HSE06 predicts that a (110) film of MnPtCuAl (about 11 Å thick, with Cd for the outermost Al) has a total magnetic moment per atom of 1.1 μB/atom. r²SCAN+D3(BJ) predicts that a two-dimensional crystal of NbZr3Te8 in R-3m (number of layers: 2) has a cleavage energy E_cl of 0.4 J m-2. HSE06+D3(BJ) gives Pt substituting for Ta (site 1 of 3) in TaSe2 in P-6m2 (1 in 16) (remark: doubtful: the cells may differ in a second way, such as a distortion that only some of them made, so their differences needn't come from the stated change) a DOS near E_F (about ±0.4 eV) of 0.347 states/eV per atom. rVV10 predicts that a neutral vacant barium site (site 2 of 2) in Ti2NbBa3O9 in P-3m1 (30-atom supercell, elemental reference states) (remark: doubtful: it includes the strain energy of another functional's geometry) has a formation energy of 4.5 eV. PBEsol predicts that a (11-20) slab of PdRh (thickness ≈ 10 Å, Au substituted for the outermost Pd) has a mean nearest-neighbour distance of 2.626 Å, a thickness d from the bottommost to the topmost atom of 8.359 Å and a shortest interatomic distance between a substituted site and the remainder of the film of 2.697 Å. sX-LDA predicts that CoNa2F2Cl2 in C2/m has a calculated E_LUMO − E_HOMO of 5.717 eV and a highest spin moment of any atom of 2.816 μ_B. HSE06 gives the (001) facet of SnMgGe2O6 in C2/c (thickness t = 8.0 Å) a calculated E_g of 3.7 eV. HSE06+D3(BJ) predicts that a two-dimensional crystal of Mo4NbSSe9 in Cm (layer count 1) (remark: doubtful: it includes the strain energy of another functional's geometry) has an E_form of -0.6 eV atom⁻¹. PBEsol predicts that a neutral vacant selenium site (next to 1 Ca, 3 Sc and 2 Y) in Sc2YCaSe4 in P2/m (32 atoms/cell) has a DOS near E_F (about ±0.4 eV) of 0.502 states/eV per atom. mBEEF gives WTa5C6 in C2/m a DOS near E_F (about ±0.4 eV) of 0.350 states/eV per atom. PBEsol predicts that Mn6Ta5Hf in Cmmm has an average volume per atom of 14 Å3/atom. rVV10 predicts that gallium at the zinc position in β-zinc(II) oxalate (1 of 6 replaced) has an energy of substitution of 1.2 eV. PET-OMat-S (machine-learned potential) gives the (100) facet of Cd5Se4Te in I-4 (thickness t = 19.5 Å) a surface energy γ of 0.5 J m-2. r²SCAN predicts that GaLa2Te in Cmcm has a cell parameter a of 4.656 Å, a b of 24.51 Å, a unit-cell parameter c of 4.428 Å, a theoretical density of 6.244 g/cm³, a mean nearest-neighbour distance of 3.117 Å and a minimum atomic pair distance r_min of 2.802 Å. vdW-DF2 gives arsenic at the phosphorus position in Sc8P3S4O in R-3m (1 of 6 replaced) a DOS near E_F (about ±0.4 eV) of 0.448 states/eV per atom. PET-MAD-S 1.6+D3(BJ) (machine-learned potential) gives SrCaIn2Al2TeSe7 in P1 a bulk modulus B of 34 GPa. r²SCAN predicts that PdNi3Au3In3 in P3m1 has a cell parameter a of 4.324 Å and a unit-cell parameter c of 10.67 Å. r²SCAN gives phosphorus at the tin position in TiSn2O4 in P4_2/mbc (1 of 8 replaced) a calculated E_LUMO − E_HOMO of 0.000 eV. r²SCAN+D3(BJ) gives a neutral vacant zirconium site (site 2 of 2) in zirconium(IV) oxide in C2/m (36 atoms/cell) a calculated widest gap in the density of states around E_F of 3.132 eV and a calculated E_LUMO − E_HOMO of 0.852 eV. In the lab, ZrO2 (phase not stated) shows a band gap of 5.8 eV (gate oxide). vdW-DF-C09 gives a neutral vacant hydrogen site in Cu2PtC6N8H6 in P-3m1 (69 atoms/cell) a total spin magnetic moment of the cell of 1 μ_B and a highest spin moment of any atom of 0.502 μ_B. r²SCAN+D3(BJ) predicts that sodium at the potassium position in potassium hydride in Fm-3m (1 of 16 replaced) (remark: doubtful: it includes the strain energy of another functional's geometry) has an energy of substitution of 0.3 eV. LDA gives the (100) facet of NiCo2W in I4/mmm (thickness t = 9.0 Å) a calculated E_g of 0.0 eV. r²SCAN predicts that Cd3Mg2STe4 in R3m has an average volume per atom of 32 Å3/atom. r²SCAN-L gives V substituting for Sn in Ba3Sn2O7 in I4/mmm (1 in 4) a calculated widest gap in the density of states around E_F of 1.358 eV and a calculated E_LUMO − E_HOMO of 0.608 eV.